Calculated properties

Al-on-Si substitution near the Si3N4/polar Al0.25Ga0.75N interfaces, 0.8 Å into the amorphous Si3N4 from interface 2, the N face, (000-1), of Al0.25Ga0.75N against Si3N4, at a site bonded to 4 N, Fermi level at the VBM of Al0.25Ga0.75N, against fcc Al and Si / hybrid DFT (HSE06) (remark: one site in one model; a hybrid's energy for a metal is a doubtful reference; not checked against measurements) / ΔEf, charge state 0: 1.48 eV / ΔEf, charge state -1: 2.51 eV
alpha-alumina in R-3c, P interstitial (P_i) / hybrid DFT (HSE06) (remark: a lower state may be missing; the guest may have taken a host atom's site; the host's gap may be too narrow; this method missed its lab check) / ε(3−/−) − Ev: 6.11 eV / Ec − ε(3−/−): 2.01 eV
single F adatom on 4% biaxially tensile-strained freestanding monolayer 2H-WS2 / r²SCAN+rVV10 + SOC (remark: such values missed their lab check) / ε(0/+) − Ev: 0.22 eV / Ec − ε(0/+): 0.76 eV / ε(+1/0) vs. vacuum: -5.45 eV / ε(−/0) − Ev: 0.75 eV / Ec − ε(−/0): 0.24 eV / ε(0/-1) vs. vacuum: -4.92 eV
niobium carbide (NbC) in Fm-3m, La diffusion by exchange with a vacancy, substitutional on the Nb site, paired with V_Nb / DFT (r2SCAN) (remark: in the lowest pair an atom of C has filled the Nb vacancy and left its own site empty) / Q_Bader(La), lowest-energy state: 1.40 e / m_La, lowest-energy state: 0 Bohr magnetons / defect relaxation volume in the ground state: 7.9 Å³ / shortest La–C interatomic distance in the most stable configuration: 2.42 Å / shortest La–Nb interatomic distance in the most stable configuration: 3.13 Å
2H-WSe2 (P63/mmc) with O on 2.08% of the Se sites (6.7×10²⁰ cm⁻³), bulk layered crystal, periodic array of neutral dopants, at the undoped r2SCAN+rVV10 lattice, no spin-orbit coupling / r²SCAN on r²SCAN+rVV10 geometries (remark: not checked against measurements) / ratio of doped to pristine conduction band velocity where EF would lie with one electron per dopant, corrected for the array's zone folding: 0.96 / Bloch spectral weight of the unfolded CB where EF would lie if each dopant donated one electron: 91 % / O character of the conduction band at the Fermi level corresponding to one electron per dopant: 0.2 % / wavefunction weight of the undoped conduction band on the replaced atom, at the nominal Fermi level for one electron per impurity atom: 0.5 %
amorphous indium zinc oxide with an atomic In:Zn ratio of 1:5, O atom (bonded to 4 Zn; 2.78 Å from the defect) at an O vacancy with one H 2.3 Å away (charge -1; as H on metal; the missing O was bonded to 1 In and 4 Zn; the metals nearest to the vacant site are Zn at 1.5 Å, Zn at 1.7 Å, Zn at 2.0 Å, Zn at 2.4 Å and In at 2.4 Å) / LAK on r²SCAN geometries (remark: such values missed their lab check; a learned potential made the glass; it may ionize in a larger cell; metals trap two of the electrons, and in HSE06 such forms are almost never as stable as charge +1) / ¹⁷O QCC (C_Q): 3.62 MHz
reaction WO2(OH)-OWO2OH + HO2⁻ (aq, W-O cleavage, anion O-O bond kept, WO3 cluster model), 3 additional explicit water molecules, 1 M etchant, alternative to the lowest pathway found, incoming group binds to the metal first / LC-ωPBE-D3(BJ)/SMD//B3LYP-D4 (remark: this method missed its lab check; the metal has fewer neighbors than in many solids, so may react far more easily than its film; the metal may hold too few waters; ωB97M-V's barriers on metals are below measured ones; forms with a further bridge, which can be much lower, were left out) / maximum Gibbs energy rise from the reactants or any minimum to a later transition state at 25 °C: 52.3 kJ mol⁻¹
amorphous indium gallium oxide with an atomic In:Ga ratio of 2:1, mean spectrum of 8 random O atoms, defect-free, melt-quenched sample 7, broadened by 1 eV, energy scale aligned to the experimental peak of ZnO / r²SCAN with half a core hole (remark: not checked against measurements; a learned potential made the glass) / oxygen K-edge photoabsorption cross section at peak 1 of 2: 0.99 Mb / O K-edge absorption cross section at the 2nd of 2 peaks: 0.88 Mb
clean Si(001)-2×1, with its top layer of As, neutral Sb atom on Si's site, 2.36 nm² cell / r²SCAN+rVV10 (remark: this method missed its lab check; includes a rearrangement of the surface) / segregation energy from layer 9 to layer 3 (beneath a dimer row), negative if favorable: 0.23 eV
formation of CH3C(CH2)(CH3)NH2* and H* from (CH3)3CNH2* on the Ir(111) slab with EtCp preadsorbed at a surface density of 1.9 nm⁻², surface cell area 1.61 nm² / r²SCAN+rVV10//rev-vdW-DF2 (remark: the same calculation in rev-vdW-DF2 missed its lab check on clean surfaces' barriers) / transition-state energy relative to the adsorbed reactant: 0.85 eV
bare (100) face of MgO, Cl atom (in Cl3Ti; bonded to Ti; Cl-Ti 2.27 Å) of the adsorbed product of the step TiCl4 → TiCl3* + Cl*, adsorbed at an areal density of 0.71/nm² / HSE06 ΔSCF on r²SCAN+rVV10 geometries (remark: its lab check passed, but had no case like this; the product may have lower forms) / binding energy Eb of the chlorine 2p3/2 level with respect to the vacuum level of the surface without adsorbates (calibrated to one measured line): 202.73 eV
MgZn7Se8 (magnesium zinc selenide) in F-43m, P interstitial (P_i), alloy with ordered site occupancies / r²SCAN with HSE06 band edges (remark: a lower state may be missing) / ZPL energy for hole capture by the 0 charge state: 1.26 eV / reorganization energy for hole capture by the q = 0 defect: 0.86 eV
amorphous phase of In-Ga-Zn-O with 2:1:3 cation stoichiometry, In atom (neighbours O at 2.09, 2.21, 2.21, 2.23 and 2.37 Å; H at 1.88 Å; nearest metal Zn at 2.95 Å; 1.88 Å from the defect) at an O vacancy holding one H (charge -1; as H on metal; the missing O was bonded to 2 In, 1 Ga and 1 Zn; nearest metals In at 2.0 Å, In at 2.2 Å, Zn at 2.5 Å, Ga at 3.0 Å and Zn at 3.1 Å) / LAK ΔSCF on r²SCAN geometries (remark: not checked against measurements; a learned potential made the glass; metals trap two of the electrons, and in HSE06 such forms are almost never as stable as charge +1; without the cell's charged background, about 0.2 eV higher per unit of positive charge) / ΔBE(In 3d) relative to the In mean in the defect-free film: 0.05 eV
baddeleyite-type hafnium oxide, H-In pair (H_i–In_Hf), global-minimum configuration found for each charge state / hybrid DFT (HSE06) (remark: the pair may not be bound; not checked against measurements) / relaxation volume (charge state -2, electron reservoir at the VBM): 7.6 Å³ / relaxation volume in charge state -2 with the Fermi level at the conduction band minimum: 7.5 Å³ / strain derivative of the defect formation energy, dE_f/dε, for biaxial tension in the (001) plane, q = -2, EF at the VBM: -180 meV/% / strain derivative of the defect formation energy under uniaxial tension along [100], charge state -2, Fermi level at the VBM: -152 meV/%
NH2OH + SiH2(OH)(SiH3) reaction yielding SiH2(OH)(ONH2) + SiH4 in water, purely implicit solvation in pure water, undissociated molecules at 1 M / ωB97M-V/C-PCM//B3LYP-D4 (remark: checked against only a few measurements) / ΔG_rxn at 25 °C: -109.2 kJ mol⁻¹
amorphous phase of In-Ga-Zn-O with 3:1:1 cation stoichiometry, O atom (neighbours In at 2.12 Å (which has 4 O), In at 2.13 Å (4 O), In at 2.28 Å (6 O), In at 2.40 Å (6 O); 2.31 Å from the defect) at an O vacancy (charge +2; the missing O was bonded to 2 In and 2 Zn; nearest metals Zn at 2.1 Å, In at 2.2 Å, In at 2.4 Å, Zn at 3.1 Å and In at 3.8 Å) / DFT (r2SCAN) (remark: not checked against measurements; a learned potential made the glass; without the cell's charged background, about 0.2 eV higher per unit of positive charge; with the core hole its sign may differ) / O 1s XPS binding energy shift (initial-state approximation) referenced to the mean of all O sites in the defect-free film: 1.04 eV / initial-state ΔBE(O 1s) vs. the same atom without the defect: 0.93 eV
Si vacancy near the interface of HfO2/SiO2 on Si0.5Ge0.5(001) strained in-plane to Si, interface 1 (SiO2 on the upper (001) face of Si0.5Ge0.5), 7.4 Å into Si0.5Ge0.5, bonded to 4 Si / hybrid DFT (HSE06) (remark: one site in one model; the defect moves or rebonds away from this site; its rebonding leaves an atom further out short of a bond; not converged with the cell's size; this method missed its lab check; includes rebonding) / mass-weighted structural difference between the equilibrium geometries in charge states +1 and -2: 11.0 amu^½ Å
gaseous SiMe3(SH), name: trimethyl(sulfanyl)silane / binary-encounter-Bethe (BEB) theory on G0W0 levels//ωB97X-D3(BJ) (remark: this method missed its lab check) / σ_max (total electron-impact ionization): 17.4 Å²
rutile germanium dioxide in P42/mnm, substitutional Mn impurity at the Ge site (Mn_Ge), charge 0, spin 3/2, about D2h symmetry, nucleus: O with 3 Ge at 1.88 to 1.91 Å, 3.93 Å from the atom with the most spin, mean of 8 alike / r²SCAN on HSE06 geometries (remark: in a test radical the isotropic part was over 25% off the all-electron value) / Fermi contact hyperfine coupling a_iso of ¹⁷O: -0.38 MHz / ¹⁷O dipolar hyperfine coupling T (A∥ = a_iso + 2T): -0.26 MHz
rhombohedral antimony telluride in R-3m, substitutional Ga impurity at the Sb site (Ga_Sb) / hybrid DFT (HSE06) (remark: an unsure finite-size correction; spin-orbit coupling matters here, and is left out; a charge may not be stable; this method missed its lab check) / ε(−/0) − Ev: 0.16 eV / ε(2−/−) − Ev: 0.17 eV
amorphous phase of In-Ga-Zn-O with 10:1:1 cation stoichiometry, In atom (bonded to 5 O; to 6 O without the defect; 3.21 Å from the defect) at interstitial H (charge -1; as H on metal; nearest metals In at 1.8 Å, In at 2.8 Å, Zn at 2.9 Å, Ga at 3.2 Å and In at 3.2 Å) / LAK on r²SCAN geometries (remark: such values missed their lab check, which had only other elements; a learned potential made the glass; usually not the lowest form at this charge; includes a lasting rearrangement of the glass) / ¹¹⁵In NMR quadrupolar coupling parameter C_Q: 227 MHz
interstitial O near the interface of orthorhombic Hf0.5Zr0.5O2(100) on amorphous SiO2, 3.0 Å into the orthorhombic Hf0.5Zr0.5O2 from interface 2, bonded to 1 Hf + 2 Zr at charge +1, bonded to 1 Hf + 2 Zr at charge -2 / TASK (remark: one site in one model; a metastable level in HSE06; the defect moves or rebonds away from this site; its depth differs with its charge; the same calculation in HSE06 missed its lab check) / Fermi energy, from the orthorhombic Hf0.5Zr0.5O2 VBM, at which charge states 0 and -1 are equally stable: 2.09 eV / Fermi energy, from the orthorhombic Hf0.5Zr0.5O2 VBM, at which charge states -1 and -2 are equally stable: 1.15 eV
B-niobium pentoxide, substitutional Bi impurity at the Nb site (Bi_Nb) / DD-RSH-CAM (remark: this charge state isn't settled) / r_min(Bi–O), charge state q = +2: 1.97 Å / off-center distance of the Bi dopant, charge state +2: 0.23 Å
wurtzite GaN in P63mc, Mn on Ga's site next to interstitial Be, in its lowest form at each charge / DFT (r2SCAN) (remark: not checked against measurements) / relaxation volume (charge state +1, electron reservoir at the VBM): 8.9 Å³ / relaxation volume in charge state +1 with the Fermi level at the conduction band minimum: 14.6 Å³ / strain derivative of the defect formation energy, dE_f/dε, for biaxial tension in the (001) plane, q = +1, EF at the VBM: -125 meV/% / strain sensitivity of the defect formation energy under [100] uniaxial tensile stress, signed minimum over orientations (q = +1, Fermi level at VBM): -49 meV/% / max. dE_f/dε over orientations (uniaxial stress ∥ [100], tensile ε > 0, q = +1, EF = E_VBM): -28 meV/%
α-quartz SiO2(0001) covered with geminal silanols at a density of 9.7 nm⁻², band of the O-H stretch of hydrogen-bonded OH bonded to Si (the higher in wavenumber of 2 such; 2 modes per cell) at the reacting site before the step O-H* + HfCl4 → O-HfCl3* + HCl, cell area 1.4 nm² / rev-vdW-DF2 / mean length of the bonds involved in the stretch: 0.988 Å
bare Al(111) facet, reaction OMe* → H2C=O* + H* (ligand's decomposition on a metal; following MeOH → OMe* + H), 1.10 nm² surface cell / rev-vdW-DF2//r²SCAN+rVV10 (remark: not checked against measurements) / reaction energy (ΔE_rxn): 0.83 eV
rutile (titanium dioxide), substitutional Au impurity at the Ti site (Au_Ti), m = 1 μB (q = 0) and 0 μB (q = -1), metastable geometry for q = 0 and -1 / HISS (remark: one charge is never the lowest (negative U); depends on the cell's size; a lower state was found; such values missed their lab check) / full width at half maximum of the emission band at 0 K for electron capture at charge 0: 0.59 eV
1L PbGeTe2 (SnS-type, Ge/Te upper sublayer, Pb/Te lower sublayer) with a neutral 180° domain wall, started on a row with a lower metal, two walls per 10 cells / DFT (LDA) (remark: not checked against measurements; the wall may be at a saddle, and functionals differ widely) / σDW (negative if stripe domains are more stable): 26.32 meV/Å / domain-wall width from the steepest row-to-row gradient: 7.0 Å / max. polar off-centering between DWs divided by the monodomain value: 0.99
aluminum arsenide (AlAs) in F-43m, uniaxial strain ⊥ (110), zero transverse strain / RPBE (remark: not checked against measurements) / theoretical strength in uniaxial strain, taken at the first true-stress peak: 13.9 GPa / engineering strain at the peak of the tensile stress–strain curve: 27 %
amorphous InGaZnO4 with 6.9 OH per nm², reaction O-WCl4* + H2O → O-WCl3(OH)* + HCl (co-reactant's ligand exchange; following O-H* + WCl5 → O-WCl4* + HCl; the grafted W is bonded to one O and one OH of the surface), 1.16 nm² cell / HSE06-D3(BJ)//r²SCAN+rVV10 (remark: not checked against measurements; charge probably enters the slab's conduction band, so it's sensitive to the k-mesh and method; its electronic state is in doubt; one patch of a glass that a learned potential made; other bonds change too; the reference surface relaxed to a lower form; the starting fragment isn't quite the equation's) / energy change on going from the separated reactants to the separated products: 0.84 eV
the reaction Rh(hfac)(CO)2* → Rh(CO)2* + hfac* on Rh(100), hfac: hexafluoroacetylacetonate / harmonic transition-state theory on rev-vdW-DF2 (remark: this method missed its lab check on barriers; the saddle has no imaginary mode on a rigid slab; the barrier may be too low, as DFT didn't follow the whole path) / log₁₀ of the forward rate constant kf (s⁻¹) at 200 °C: 3.9 / log₁₀ of the forward rate constant kf (s⁻¹) at 300 °C: 5.5 / log₁₀ of the forward rate constant kf (s⁻¹) at 400 °C: 6.7 / log10 of the reverse rate constant in s⁻¹ at 300 °C, per site at unit coverages: 5.5 / common logarithm of the reaction probability per molecule striking the surface from the gas at 300 °C: 0.0
clean (110) facet of NiAl, ordered monolayer of the sulfonic acid C4H10O3S (R-SO3H → RSO3* + ½ H2, R = butyl) / optB88-vdW on rev-vdW-DF2 geometries (remark: not checked against measurements; a small difference, which magnifies errors) / reaction energy per additional molecule as coverage goes from 3.46 to 4.33 nm⁻² (negative if favourable): -2.3 eV